Computed values

formula, system, method, "min. Mg-Ni interatomic distance, d_min [Å]", "min. Mg-Al interatomic distance, d_min [Å]", "segregation-induced normal expansion of the grain boundary, relative to the undecorated boundary [Å]"
magnesium on the Al sublattice at the Σ3 (112)[1-10] symmetric tilt grain boundary in NiAl with the CsCl structure, 1.24 solute atoms per nm², r2SCAN, 2.51, 2.62, 0.02